Simulation summary

At the ωB97M-V/SMD//B3LYP-D4 level, the first intermediate of Ta–O bond scission in TaO(OH)2-OTaO(OH)2 (Ta2O5 cluster model) by H3PO4 in water (2 further explicit waters, etchant at 1 mol/L, a path on which the metal first binds the new group; at this point: with the bond whole and a new group other than water on the metal) shows a Ta(central)–O(leaving) Wiberg index of 0.60, a central Ta atomic charge (IAO) of 1.98 e and a leaving-oxygen IAO charge of -0.79 e.